InGa₄P₅ (No. 160), (112̄0) slab, 7.8 Å thick layer
functional: HSE06 hybrid DFT
calculated VBM–CBM gap: 1.91 eV

YNiAs (No. 63)
functional: HSE06 hybrid DFT
calculated VBM–CBM gap: 0.00 eV